Relaxed structures from a DFT study of a regular Si-O bond near the interface of Si4O5N2 on Si(001)

They can include metastable forms and reference structures, such as a clean host or a free molecule. Learned potentials proposed many of the starting structures, and made any amorphous part.

A reaction's end (FH7N22O54Si154), relaxed in r2SCAN:
238
Lattice="11.5491 0 0 0 11.5491 0 -0.5436 -0.5228 28.8671" pbc="T T T"
O 10.908 7.29 0.156
O 0.396 11.35 0.298
O 3.305 11.324 0.324
Si 10.302 11.417 0.496
Si 9.297 3.842 0.565
O 5.147 6.023 0.591
Si 4.947 11.25 0.625
Si 2.196 3.557 0.652
Si 4.57 7.534 0.651
Si 5.196 3.282 0.822
Si 9.466 7.445 0.999
Si 2.27 7.587 1.012
Si 1.846 11.35 1.119
Si 9.56 1.788 1.808
O 5.551 8.069 1.839
Si 5.47 5.234 2.035
Si 1.791 5.525 2.019
Si 9.551 9.577 1.955
Si 5.486 1.456 2.132
Si 1.837 1.826 2.23
Si 9.377 5.514 2.225
Si 5.533 9.661 2.286
Si 1.817 9.421 2.376
Si 7.583 1.719 3.26
Si 11.352 1.858 3.408
Si 7.389 5.603 3.414
Si 11.401 5.557 3.424
Si 7.616 9.651 3.386
Si 3.647 5.559 3.503
Si 11.336 9.454 3.51
Si 3.697 1.723 3.628
Si 3.687 9.565 3.737
Si 7.495 3.648 4.732
Si 7.497 7.608 4.702
Si 7.582 -0.067 4.815
Si 11.353 7.497 4.809
Si 11.361 11.447 4.779
Si 3.697 3.685 4.913
Si 11.376 3.702 4.856
Si 3.696 7.511 4.872
Si 3.64 11.447 5.049
Si 9.405 7.531 6.134
Si 9.476 -0.107 6.19
Si 1.744 3.682 6.234
Si 5.642 3.671 6.213
Si 9.413 3.7 6.161
Si 1.733 7.533 6.184
Si 5.639 7.555 6.182
Si 5.657 11.426 6.219
Si 1.665 -0.114 6.251
Si 5.647 5.626 7.55
Si 9.417 5.629 7.538
Si 1.707 9.475 7.532
Si 5.616 9.481 7.549
Si 9.443 9.478 7.507
Si 1.722 1.781 7.611
Si 5.625 1.766 7.591
Si 9.453 1.793 7.569
Si 1.743 5.628 7.575
Si 3.678 1.754 8.919
Si 7.535 1.76 8.942
Si 3.697 5.634 8.913
Si 7.532 5.631 8.947
Si 11.353 5.632 8.924
Si 3.647 9.497 8.868
Si 7.537 9.491 8.907
Si 11.356 9.486 8.902
Si 11.363 1.781 8.957
Si -0.176 -0.16 10.31
Si 3.659 -0.167 10.281
Si 7.523 -0.159 10.318
Si -0.176 3.698 10.293
Si 3.684 3.679 10.258
Si 7.521 3.683 10.275
Si -0.175 7.588 10.271
Si 3.66 7.598 10.251
Si 7.531 7.584 10.278
Si 9.436 3.647 11.617
Si 1.771 3.662 11.633
Si 5.597 3.688 11.628
Si 9.462 7.609 11.628
Si 5.583 7.663 11.608
Si 1.763 -0.169 11.685
Si 5.564 -0.158 11.661
Si 9.455 -0.153 11.681
Si 1.747 7.563 11.652
Si 9.479 5.617 12.843
Si 5.537 5.699 12.847
Si 5.563 1.761 13.015
Si 1.756 5.591 12.961
Si 1.746 1.759 13.056
Si 9.443 1.763 13.055
Si 1.804 9.465 13.078
Si 5.616 9.526 13.11
Si 9.449 9.497 13.075
Si 7.515 5.78 14.044
Si -0.213 5.442 14.248
Si 3.694 5.678 14.308
Si -0.183 1.713 14.44
Si 7.48 1.728 14.382
Si 3.673 1.816 14.435
Si -0.152 9.423 14.398
Si 3.713 9.462 14.527
Si 7.556 9.626 14.515
Si 7.328 3.862 15.287
Si -0.125 7.367 15.528
Si 7.528 7.552 15.596
Si 3.612 3.812 15.745
Si -0.182 -0.233 15.809
Si 3.737 -0.097 15.816
Si -0.264 3.617 15.835
Si 3.735 7.477 15.875
Si 7.624 -0.013 16.058
Si 9.068 3.864 16.749
Si 5.622 4.447 16.8
Si 9.488 7.088 16.778
Si 1.684 6.885 16.929
Si 1.75 0.177 17.026
H 1.732 1.675 17.046
Si 5.779 6.8 16.956
Si 1.703 4.377 17.063
Si 5.583 -0.043 17.31
N 9.284 5.433 17.414
Si 9.688 -0.035 17.48
O 8.307 2.763 17.781
O 1.369 7.85 18.23
O 5.356 10.111 18.211
O 6.035 3.947 18.347
N 5.656 1.34 18.435
N 9.776 7.636 18.416
O 10.253 1.122 18.535
O 1.987 3.711 18.55
O 6.275 6.974 18.515
O 9.482 10.239 18.464
Si 6.907 2.601 18.611
Si 9.694 6.009 18.951
Si 1.843 -0.057 19.361
Si 9.386 8.938 19.422
O 11.127 5.439 19.459
N 3.558 -0.101 19.625
O 3.412 8.669 19.567
Si 4.427 9.938 19.558
Si 1.804 8.374 19.691
Si 4.55 1.308 19.794
Si 7.126 7.065 19.898
Si 10.87 1.325 20.041
N 1.053 1.488 19.959
Si 1.912 3.042 20.027
N 7.797 8.67 20.008
O 7.412 2.314 20.111
N 8.478 5.928 20.126
N 1.184 9.991 20.059
N 3.499 2.55 20.575
O 1.35 7.102 20.679
O 7.559 -0.3 20.81
Si 0.437 5.704 20.818
O 10.369 9.027 20.766
O 5.412 9.713 20.818
O 10.607 -0.003 20.915
O 10.151 2.506 20.895
H 4.535 3.913 21.004
O 1.325 4.297 20.971
H 6.138 6.871 20.953
Si 7.019 9.744 21.071
Si 7.057 1.187 21.242
Si -0.105 10.193 21.187
N 5.371 1.161 21.348
F 5.125 4.506 21.46
Si 9.005 5.645 21.732
N 10.745 5.871 22.028
H 2.891 0.53 22.075
Si 3.889 1.599 22.092
O 8.629 4.156 22.23
Si 9.259 2.676 22.267
O 8.007 1.649 22.462
O 8.099 6.696 22.565
O 7.323 9.273 22.604
O 0.539 10.372 22.675
Si 7.227 7.819 23.321
O 5.639 7.442 23.369
O 10.189 2.448 23.558
O 3.952 2.036 23.657
H 1.296 4.778 23.717
Si 10.957 6.167 23.717
O 10.794 7.754 24.06
Si 1.006 10.889 24.168
H 7.023 4.443 24.288
N 0.857 5.47 24.31
O 3.222 8.095 24.339
O 2.517 -0.071 24.368
O 9.648 5.54 24.464
O 0.058 0.556 24.634
Si 4.703 7.515 24.686
Si 3.579 1.033 24.927
Si 10.489 1.672 24.941
N 7.835 7.754 24.923
N 0.875 9.484 25.131
N 7.101 4.956 25.157
Si 8.378 6.086 25.315
Si 10.9 8.757 25.338
O 4.913 0.265 25.428
O 4.592 6.031 25.372
O 9.788 9.922 25.426
Si 2.195 8.503 25.548
O 9.205 0.927 25.593
N 5.375 8.621 25.824
O 11 2.787 25.98
Si 1.347 5.552 25.965
Si 7.056 8.832 26.037
N 7.272 10.555 26.026
O 3.026 1.948 26.14
Si 5.727 5.147 26.16
O 1.811 7.079 26.225
Si 8.899 11.022 26.238
O 2.473 4.469 26.392
Si 5.933 -0.081 26.66
O 10.871 7.911 26.711
O 2.957 9.385 26.658
N 5.094 3.673 26.79
N 8.86 6.149 26.942
Si 3.4 3.289 27.013
N 0.001 5.257 27.005
Si 4.451 9.104 27.174
O 6.49 1.3 27.303
Si -0.396 3.618 27.349
O 6.286 6.03 27.416
Si 10.45 6.509 27.419
O 7.45 8.38 27.555
O 9.229 11.019 27.83
Si 6.078 2.757 27.924
Si 7.618 6.792 27.947
N 5.1 10.539 27.885
O 0.723 2.833 28.199
O 4.372 7.89 28.222
O 9.891 3.599 28.325
O 7.432 3.45 28.473
H 1.204 7.309 28.526
N 3.19 2.988 28.729

A reaction's end (FH7N22O54Si154), relaxed in r2SCAN:
238
Lattice="11.5491 0 0 0 11.5491 0 -0.5436 -0.5228 28.8671" pbc="T T T"
O 10.909 7.288 0.166
O 3.3 11.324 0.315
O 0.394 11.352 0.288
Si 10.299 11.42 0.49
Si 9.291 3.841 0.572
O 5.147 6.021 0.586
Si 4.569 7.532 0.647
Si 4.942 11.251 0.62
Si 2.191 3.557 0.661
Si 5.194 3.28 0.83
Si 9.465 7.447 1.007
Si 2.27 7.585 1.011
Si 1.842 11.351 1.112
Si 9.558 1.786 1.807
O 5.559 8.072 1.825
Si 5.47 5.236 2.034
Si 1.788 5.525 2.021
Si 9.549 9.582 1.954
Si 5.484 1.452 2.133
Si 1.834 1.823 2.231
Si 9.372 5.515 2.228
Si 5.533 9.662 2.279
Si 1.815 9.422 2.371
Si 7.582 1.718 3.26
Si 11.35 1.856 3.408
Si 7.385 5.605 3.416
Si 11.399 5.558 3.424
Si 7.614 9.653 3.384
Si 3.647 5.559 3.501
Si 11.336 9.455 3.507
Si 3.695 1.721 3.627
Si 3.687 9.565 3.731
Si 7.495 3.648 4.73
Si 7.497 7.611 4.7
Si 7.583 -0.067 4.815
Si 11.353 7.499 4.806
Si 11.362 11.446 4.779
Si 3.698 3.684 4.909
Si 11.376 3.701 4.854
Si 3.698 7.513 4.867
Si 3.642 11.445 5.046
Si 9.406 7.533 6.132
Si 1.668 -0.114 6.248
Si 9.478 -0.107 6.19
Si 1.744 3.682 6.228
Si 5.643 3.672 6.21
Si 9.413 3.7 6.158
Si 1.734 7.534 6.178
Si 5.64 7.558 6.179
Si 5.658 11.428 6.217
Si 5.65 5.627 7.545
Si 9.419 5.629 7.535
Si 1.712 9.475 7.528
Si 5.62 9.483 7.546
Si 9.447 9.478 7.506
Si 1.725 1.782 7.605
Si 5.629 1.769 7.588
Si 9.457 1.793 7.567
Si 1.744 5.627 7.567
Si 3.681 1.76 8.912
Si 7.54 1.763 8.939
Si 3.697 5.634 8.904
Si 7.534 5.631 8.944
Si 11.356 5.631 8.918
Si 3.652 9.5 8.863
Si 7.54 9.492 8.905
Si 11.363 9.485 8.897
Si 11.368 1.781 8.954
Si 3.665 7.596 10.241
Si -0.166 -0.161 10.305
Si 3.664 -0.16 10.271
Si 7.529 -0.156 10.314
Si -0.17 3.698 10.29
Si 3.687 3.684 10.254
Si 7.527 3.685 10.274
Si -0.166 7.586 10.264
Si 7.536 7.584 10.274
Si 9.444 3.649 11.616
Si 1.775 3.666 11.633
Si 5.6 3.689 11.624
Si 1.758 7.566 11.645
Si 9.471 7.611 11.617
Si 5.583 7.654 11.599
Si 1.774 -0.161 11.679
Si 5.567 -0.152 11.651
Si 9.464 -0.152 11.673
Si 9.499 5.624 12.836
Si 5.555 5.695 12.851
Si 5.562 1.765 13.012
Si 9.453 1.761 13.05
Si 1.776 5.598 12.957
Si 1.75 1.763 13.057
Si 1.811 9.47 13.067
Si 5.603 9.522 13.084
Si 9.454 9.497 13.063
Si 7.539 5.773 14.043
Si -0.191 5.473 14.242
Si 3.712 5.66 14.312
Si -0.177 1.723 14.442
Si 7.485 1.714 14.366
Si 3.676 1.81 14.439
Si -0.142 9.456 14.386
Si 3.716 9.452 14.522
Si 7.537 9.619 14.473
Si 7.391 3.845 15.279
Si -0.09 7.407 15.517
Si 7.538 7.56 15.581
Si -0.212 -0.218 15.819
Si 3.709 -0.111 15.815
Si -0.22 3.649 15.816
Si 3.66 3.799 15.762
Si 3.762 7.461 15.87
Si 7.581 -0.046 16.02
Si 9.139 3.936 16.745
Si 5.701 4.378 16.815
Si 9.518 7.168 16.758
Si 5.806 6.754 16.942
Si 1.71 6.887 16.925
Si 1.726 0.183 17.028
H 1.735 1.682 17.05
Si 1.739 4.379 17.057
Si 5.524 -0.052 17.327
N 9.331 5.518 17.369
Si 9.622 0.006 17.479
O 8.479 2.958 17.897
O 1.392 7.835 18.241
O 5.315 10.099 18.234
O 6.165 3.792 18.296
N 5.525 1.353 18.429
N 9.773 7.692 18.419
O 10.372 1.125 18.474
Si 7.044 2.374 18.516
O 6.283 6.98 18.506
O 9.468 10.283 18.483
O 1.971 3.728 18.561
F 7.839 0.865 18.668
Si 9.701 6.058 18.921
Si 1.824 -0.049 19.367
Si 9.374 8.985 19.428
O 11.114 5.468 19.46
O 3.402 8.668 19.625
Si 4.401 9.949 19.589
N 3.525 -0.103 19.677
Si 1.792 8.379 19.701
Si 4.49 1.339 19.798
Si 7.131 7.098 19.876
Si 10.874 1.322 20.011
N 1.045 1.501 19.983
Si 1.905 3.054 20.036
N 7.782 8.705 20.023
N 8.477 5.951 20.104
N 1.156 9.991 20.054
O 7.254 2.487 20.244
N 3.462 2.553 20.599
H 7.371 3.371 20.642
O 1.329 7.114 20.7
Si 0.427 5.713 20.817
O 10.338 9.043 20.789
O 5.4 9.733 20.847
O 10.59 0.007 20.905
O 10.088 2.475 20.874
H 6.145 6.862 20.933
O 7.547 -0.281 20.977
O 1.296 4.305 20.982
Si 6.997 9.743 21.113
Si -0.122 10.204 21.184
N 5.313 1.165 21.391
Si 6.972 1.159 21.392
Si 9.012 5.669 21.707
N 10.73 5.863 22.035
H 2.816 0.561 22.11
Si 3.811 1.633 22.094
O 8.589 4.145 22.13
Si 9.275 2.679 22.277
O 7.961 1.726 22.525
O 8.076 6.67 22.561
O 7.297 9.243 22.635
O 0.522 10.385 22.674
Si 7.208 7.786 23.333
O 5.622 7.394 23.373
O 10.194 2.475 23.567
O 3.91 2.061 23.667
H 1.263 4.74 23.725
Si 10.94 6.145 23.728
O 10.774 7.727 24.087
Si 0.999 10.889 24.165
N 0.842 5.448 24.312
O 3.215 8.083 24.334
O 2.508 -0.076 24.382
H 7.064 4.342 24.366
O 9.62 5.505 24.45
O 0.053 0.564 24.63
Si 4.692 7.501 24.694
Si 3.567 1.039 24.93
N 7.82 7.728 24.93
Si 10.487 1.674 24.95
N 0.865 9.478 25.12
N 7.094 4.939 25.18
Si 8.372 6.069 25.328
Si 10.892 8.751 25.347
O 4.913 0.278 25.413
O 4.584 6.021 25.388
O 9.778 9.915 25.422
Si 2.185 8.499 25.54
O 9.195 0.923 25.573
N 5.367 8.617 25.817
O 10.986 2.788 25.99
Si 1.341 5.543 25.966
Si 7.048 8.826 26.036
N 7.263 10.55 26.016
O 3.018 1.939 26.157
Si 5.718 5.139 26.179
O 1.8 7.073 26.212
Si 8.89 11.018 26.232
O 2.468 4.462 26.393
O 2.947 9.381 26.648
Si 5.925 -0.082 26.651
O 10.872 7.921 26.73
N 5.086 3.665 26.798
N 8.866 6.151 26.948
Si 3.392 3.282 27.025
N -0.003 5.258 27.008
Si 4.441 9.102 27.169
O 6.487 1.296 27.298
Si -0.4 3.621 27.36
O 6.288 6.034 27.42
Si 10.454 6.513 27.431
O 7.447 8.38 27.553
O 9.226 11.027 27.821
Si 6.074 2.747 27.932
N 5.09 10.539 27.873
Si 7.621 6.794 27.953
O 0.723 2.833 28.2
O 4.363 7.885 28.211
O 9.888 3.604 28.333
O 7.431 3.443 28.47
H 1.208 7.304 28.522
N 3.186 2.987 28.738

A reaction's end (FH7N22O54Si154), relaxed in r2SCAN:
238
Lattice="11.5491 0 0 0 11.5491 0 -0.5436 -0.5228 28.8671" pbc="T T T"
O 10.912 7.294 0.16
O 3.305 11.324 0.324
O 0.398 11.352 0.296
Si 10.303 11.421 0.494
Si 9.297 3.843 0.567
O 5.137 6.021 0.593
Si 4.948 11.251 0.624
Si 2.193 3.557 0.657
Si 4.569 7.536 0.651
Si 5.192 3.279 0.827
Si 9.47 7.45 1.004
Si 2.269 7.588 1.013
Si 1.847 11.351 1.119
Si 9.561 1.789 1.808
O 5.555 8.07 1.835
Si 5.466 5.233 2.036
Si 1.791 5.526 2.022
Si 9.553 9.582 1.957
Si 5.485 1.454 2.136
Si 1.836 1.826 2.233
Si 9.378 5.516 2.226
Si 5.535 9.661 2.284
Si 1.817 9.423 2.376
Si 7.584 1.719 3.261
Si 11.351 1.857 3.411
Si 7.388 5.603 3.413
Si 11.402 5.558 3.427
Si 7.617 9.651 3.387
Si 3.646 5.558 3.506
Si 11.337 9.455 3.512
Si 3.696 1.721 3.63
Si 3.688 9.564 3.736
Si 7.495 3.648 4.732
Si 7.497 7.607 4.702
Si 7.582 -0.068 4.817
Si 11.353 7.498 4.81
Si 11.361 11.447 4.783
Si 3.697 3.684 4.915
Si 11.376 3.702 4.858
Si 3.696 7.512 4.872
Si 3.64 11.444 5.05
Si 9.405 7.531 6.135
Si 9.476 -0.108 6.192
Si 1.744 3.681 6.236
Si 5.643 3.67 6.214
Si 9.412 3.699 6.161
Si 1.733 7.533 6.185
Si 5.639 7.554 6.182
Si 5.657 11.424 6.22
Si 1.666 11.433 6.253
Si 9.417 5.628 7.539
Si 1.707 9.473 7.534
Si 9.443 9.476 7.509
Si 1.722 1.779 7.612
Si 5.625 1.765 7.592
Si 9.453 1.792 7.57
Si 1.743 5.627 7.576
Si 5.648 5.625 7.55
Si 5.617 9.48 7.55
Si 3.679 1.752 8.92
Si 7.535 1.759 8.943
Si 3.697 5.632 8.913
Si 7.532 5.629 8.948
Si 11.353 5.631 8.924
Si 3.648 9.495 8.869
Si 7.537 9.489 8.909
Si 11.356 9.484 8.903
Si 11.363 1.779 8.958
Si -0.175 -0.162 10.311
Si 3.659 -0.169 10.282
Si 7.524 -0.161 10.319
Si -0.175 3.696 10.293
Si 3.685 3.677 10.259
Si 7.521 3.681 10.275
Si -0.174 7.586 10.272
Si 3.66 7.595 10.252
Si 7.531 7.582 10.279
Si 9.437 3.644 11.617
Si 1.771 3.659 11.634
Si 5.597 3.685 11.629
Si 9.463 7.606 11.628
Si 5.583 7.66 11.609
Si 1.764 -0.171 11.685
Si 5.565 -0.16 11.662
Si 9.456 -0.155 11.682
Si 1.748 7.56 11.653
Si 9.48 5.614 12.842
Si 5.537 5.696 12.848
Si 5.563 1.758 13.017
Si 1.756 5.587 12.962
Si 1.747 1.756 13.058
Si 9.443 1.761 13.056
Si 1.804 9.463 13.079
Si 5.616 9.523 13.111
Si 9.449 9.494 13.074
Si 7.516 5.774 14.044
Si -0.214 5.437 14.249
Si 3.694 5.673 14.309
Si -0.183 1.71 14.44
Si 7.48 1.724 14.382
Si 3.674 1.811 14.437
Si -0.151 9.42 14.398
Si 3.713 9.46 14.528
Si 7.557 9.625 14.515
Si 7.328 3.858 15.289
Si -0.124 7.364 15.527
Si 7.528 7.549 15.591
Si 3.611 3.807 15.747
Si -0.182 -0.237 15.808
Si 3.738 -0.101 15.82
Si -0.265 3.612 15.837
Si 3.733 7.474 15.875
Si 7.622 -0.015 16.059
Si 9.066 3.857 16.753
Si 5.621 4.443 16.802
Si 9.488 7.085 16.773
Si 5.778 6.797 16.948
Si 1.683 6.878 16.93
Si 1.749 0.172 17.028
H 1.731 1.67 17.043
Si 1.703 4.37 17.067
Si 5.583 -0.046 17.317
N 9.287 5.428 17.412
Si 9.684 -0.039 17.476
O 8.303 2.76 17.79
O 1.367 7.838 18.235
O 5.363 10.103 18.211
O 6.039 3.95 18.349
N 5.655 1.335 18.441
N 9.778 7.634 18.413
O 10.247 1.119 18.532
O 6.281 6.971 18.507
O 9.478 10.236 18.463
Si 6.898 2.597 18.614
O 1.982 3.709 18.553
Si 9.704 6.007 18.944
Si 1.847 -0.061 19.364
Si 9.389 8.936 19.421
O 11.131 5.437 19.463
N 3.561 -0.115 19.618
O 3.414 8.658 19.566
Si 4.428 9.929 19.555
Si 1.805 8.368 19.692
Si 4.542 1.307 19.804
Si 7.133 7.063 19.885
Si 10.877 1.32 20.032
N 1.053 1.483 19.952
Si 1.935 3.034 20.031
N 7.8 8.663 20.009
O 7.399 2.324 20.123
N 8.487 5.927 20.123
N 1.184 9.984 20.057
N 3.495 2.523 20.569
O 1.352 7.096 20.685
O 7.564 -0.306 20.809
Si 0.449 5.692 20.818
O 10.368 9.025 20.766
O 5.415 9.693 20.814
O 10.606 -0.004 20.912
O 10.158 2.506 20.89
H 6.145 6.835 20.939
O 1.328 4.287 20.976
Si 7.018 9.739 21.069
Si 7.043 1.176 21.241
Si -0.104 10.192 21.184
N 5.367 1.13 21.353
Si 9.025 5.662 21.724
N 10.749 5.854 22.035
H 2.9 0.555 22.095
Si 3.895 1.634 22.087
H 6.918 4.056 22.209
O 8.6 4.148 22.192
Si 9.269 2.659 22.256
F 5.997 4.058 22.423
O 8.01 1.648 22.453
O 8.09 6.68 22.564
O 7.325 9.264 22.601
O 0.538 10.37 22.672
Si 7.226 7.814 23.323
O 5.639 7.432 23.373
O 10.182 2.471 23.56
O 3.951 2.055 23.661
H 1.268 4.738 23.736
Si 10.956 6.156 23.727
O 10.796 7.743 24.068
Si 1.009 10.894 24.162
H 6.936 4.489 24.302
N 0.856 5.458 24.315
O 3.225 8.095 24.338
O 2.515 -0.065 24.374
O 9.635 5.531 24.456
O 0.053 0.564 24.613
Si 4.704 7.515 24.692
Si 3.582 1.044 24.92
Si 10.49 1.679 24.938
N 7.838 7.753 24.922
N 0.874 9.488 25.126
N 7.094 4.958 25.185
Si 8.373 6.083 25.322
Si 10.901 8.758 25.339
O 4.913 0.271 25.425
O 4.591 6.038 25.391
O 9.788 9.923 25.423
Si 2.194 8.507 25.544
O 9.208 0.931 25.587
N 5.378 8.625 25.824
O 11.006 2.791 25.977
Si 1.347 5.552 25.969
Si 7.059 8.836 26.036
N 7.273 10.559 26.023
O 3.028 1.951 26.142
Si 5.723 5.157 26.188
O 1.805 7.082 26.217
Si 8.9 11.025 26.234
O 2.472 4.472 26.402
Si 5.932 -0.076 26.656
O 10.87 7.917 26.715
O 2.957 9.386 26.655
N 5.09 3.68 26.806
N 8.861 6.153 26.946
Si 3.399 3.288 27.019
N -0.001 5.26 27.007
Si 4.451 9.107 27.174
O 6.49 1.304 27.303
Si -0.398 3.62 27.349
O 6.285 6.038 27.444
Si 10.451 6.514 27.423
O 7.456 8.386 27.553
O 9.232 11.024 27.826
Si 6.075 2.756 27.93
N 5.101 10.542 27.883
Si 7.623 6.801 27.954
O 0.717 2.835 28.204
O 4.369 7.892 28.221
O 9.882 3.596 28.315
O 7.426 3.452 28.483
H 1.206 7.309 28.526
N 3.186 2.984 28.734

A reaction's end (FH7N22O54Si154), relaxed in r2SCAN:
238
Lattice="11.5491 0 0 0 11.5491 0 -0.5436 -0.5228 28.8671" pbc="T T T"
O 10.928 7.276 0.177
O 0.393 11.341 0.292
O 3.298 11.311 0.314
Si 10.298 11.403 0.493
Si 2.192 3.53 0.642
Si 9.3 3.817 0.581
O 5.127 5.997 0.592
Si 4.939 11.223 0.619
Si 4.561 7.512 0.655
Si 5.195 3.253 0.833
Si 9.482 7.432 1.016
Si 2.263 7.578 1.016
Si 1.842 11.339 1.114
Si 9.559 1.771 1.817
O 5.551 8.051 1.834
Si 5.462 5.215 2.036
Si 1.784 5.509 2.008
Si 9.55 9.571 1.957
Si 5.481 1.428 2.137
Si 1.831 1.814 2.23
Si 9.371 5.5 2.233
Si 5.527 9.644 2.28
Si 1.813 9.416 2.376
Si 7.577 1.717 3.261
Si 11.35 1.857 3.412
Si 7.379 5.605 3.412
Si 11.4 5.554 3.423
Si 7.61 9.651 3.382
Si 3.639 5.553 3.498
Si 11.334 9.459 3.512
Si 3.692 1.72 3.627
Si 3.684 9.564 3.735
Si 7.489 3.653 4.729
Si 7.489 7.612 4.697
Si 7.575 -0.065 4.812
Si 11.349 7.501 4.804
Si 11.359 11.452 4.783
Si 3.693 3.687 4.911
Si 11.374 3.706 4.857
Si 3.691 7.511 4.865
Si 3.637 11.448 5.047
Si 9.399 7.545 6.125
Si 1.665 -0.1 6.25
Si 5.652 -0.109 6.218
Si 9.468 -0.091 6.184
Si 1.741 3.697 6.233
Si 5.638 3.687 6.212
Si 9.407 3.716 6.155
Si 1.73 7.547 6.178
Si 5.632 7.569 6.179
Si 9.411 5.648 7.533
Si 1.707 9.491 7.525
Si 5.611 9.498 7.547
Si 9.434 9.496 7.494
Si 1.721 1.799 7.606
Si 5.62 1.786 7.589
Si 9.446 1.812 7.561
Si 1.74 5.648 7.572
Si 5.642 5.644 7.55
Si 3.675 1.787 8.917
Si 7.532 1.79 8.938
Si 11.358 1.81 8.943
Si 3.691 5.663 8.914
Si 7.529 5.66 8.946
Si 11.347 5.665 8.917
Si 3.643 9.524 8.867
Si 7.534 9.517 8.902
Si 11.349 9.517 8.878
Si -0.181 -0.131 10.286
Si 3.654 -0.131 10.275
Si 7.521 -0.127 10.311
Si -0.181 3.729 10.278
Si 3.677 3.712 10.262
Si 7.519 3.714 10.273
Si -0.183 7.634 10.251
Si 3.657 7.63 10.254
Si 7.53 7.617 10.276
Si 1.755 3.701 11.63
Si 5.595 3.734 11.627
Si 9.439 3.688 11.609
Si 1.73 7.616 11.636
Si 5.584 7.705 11.609
Si 9.466 7.66 11.619
Si 1.748 -0.124 11.666
Si 5.561 -0.113 11.651
Si 9.461 -0.113 11.664
Si 9.497 5.667 12.822
Si 1.724 5.648 12.936
Si 5.545 5.745 12.853
Si 5.558 1.807 13.007
Si 9.454 1.8 13.041
Si 1.718 1.792 13.05
Si 1.803 9.523 13.065
Si 5.611 9.58 13.106
Si 9.445 9.553 13.07
Si 7.548 5.843 14.027
Si -0.223 5.481 14.263
Si 3.657 5.758 14.262
Si 7.494 1.785 14.353
Si 3.652 1.858 14.404
Si -0.148 9.472 14.385
Si -0.201 1.76 14.466
Si 3.708 9.532 14.523
Si 7.55 9.714 14.511
Si 7.37 3.912 15.247
Si -0.112 7.425 15.517
Si 7.547 7.637 15.565
Si 3.546 3.874 15.653
Si -0.19 -0.206 15.825
Si 3.745 -0.027 15.821
Si -0.292 3.663 15.882
Si 3.724 7.543 15.854
Si 7.603 0.092 16.064
Si 5.571 4.524 16.594
Si 9.024 3.968 16.817
Si 9.502 7.204 16.768
Si 1.69 6.923 16.924
Si 5.787 6.859 16.877
Si 1.749 0.217 17.021
H 1.704 1.715 17.05
Si 1.713 4.413 17.077
Si 5.574 0.135 17.35
N 9.326 5.554 17.377
Si 9.648 -0.026 17.474
O 8.261 3.078 18.006
O 5.891 4.086 18.121
O 1.358 7.878 18.228
O 5.426 10.27 18.258
N 5.532 1.565 18.409
O 6.315 6.967 18.44
N 9.784 7.732 18.422
O 9.337 10.311 18.521
O 10.149 1.16 18.577
O 2.051 3.746 18.559
Si 6.789 2.87 18.759
Si 9.743 6.09 18.924
Si 1.853 -0.026 19.352
H 8.578 1.33 19.385
O 11.176 5.523 19.435
O 3.418 8.737 19.495
Si 9.326 8.983 19.46
Si 4.44 10.006 19.548
N 3.556 -0.053 19.621
O 7.661 1.476 19.693
Si 1.817 8.42 19.673
Si 4.52 1.392 19.774
Si 7.129 6.995 19.845
N 1.072 1.533 19.925
Si 10.919 1.369 20.035
Si 1.965 3.086 20.047
N 8.53 5.925 20.092
N 7.762 8.599 20.067
N 1.179 10.026 20.057
F 6.659 3.504 20.245
N 3.493 2.54 20.644
O 1.383 7.155 20.685
Si 0.47 5.753 20.81
O 10.332 9.092 20.784
O 5.374 9.699 20.834
O 10.637 0.055 20.921
O 10.17 2.554 20.857
H 6.125 6.712 20.875
O 1.345 4.343 20.968
Si 7.12 0.976 21.212
Si 6.954 9.583 21.184
Si -0.107 10.226 21.189
O 7.654 11.02 21.169
N 5.453 1.172 21.259
Si 9.043 5.644 21.7
N 10.77 5.888 22.022
H 3.068 0.43 22.1
Si 3.975 1.579 22.083
Si 9.292 2.69 22.239
O 8.684 4.167 22.23
O 8 1.722 22.322
O 8.091 6.625 22.556
O 7.156 9.098 22.71
O 0.528 10.38 22.681
O 5.6 7.197 23.419
Si 7.168 7.641 23.377
O 10.184 2.38 23.538
O 4.024 2.002 23.656
H 1.352 4.806 23.699
Si 10.961 6.133 23.725
O 10.782 7.716 24.077
Si 1.01 10.869 24.179
N 0.861 5.434 24.321
O 2.518 -0.085 24.36
H 7.07 4.302 24.38
O 3.216 8.012 24.352
O 9.663 5.487 24.479
O 0.061 0.527 24.673
Si 4.681 7.412 24.731
Si 3.603 1.002 24.915
Si 10.472 1.633 24.942
N 7.816 7.648 24.956
N 0.879 9.448 25.122
N 7.114 4.883 25.206
Si 10.903 8.722 25.346
O 4.921 0.217 25.427
Si 8.398 6.008 25.355
O 9.783 9.878 25.431
O 4.574 5.956 25.466
O 9.181 0.879 25.569
Si 2.191 8.46 25.551
N 5.371 8.56 25.817
O 10.946 2.765 25.982
Si 1.353 5.513 25.976
Si 7.053 8.768 26.04
N 7.268 10.494 26.024
O 3.039 1.914 26.126
Si 5.742 5.084 26.212
O 1.81 7.042 26.244
Si 8.889 10.978 26.235
O 2.476 4.425 26.398
O 2.959 9.354 26.645
Si 5.936 -0.133 26.66
O 10.878 7.884 26.725
N 5.104 3.609 26.812
Si 3.405 3.244 27.018
N 0.008 5.223 27.015
N 8.883 6.1 26.977
Si 4.45 9.062 27.168
O 6.497 1.241 27.315
Si -0.401 3.586 27.352
Si 10.47 6.481 27.442
O 6.309 5.974 27.458
O 7.45 8.335 27.562
O 9.224 11.001 27.826
Si 6.087 2.695 27.943
N 5.098 10.494 27.882
Si 7.636 6.754 27.971
O 0.733 2.792 28.176
O 4.363 7.849 28.213
O 9.912 3.58 28.361
O 7.446 3.394 28.47
H 1.208 7.31 28.527
N 3.192 2.949 28.732
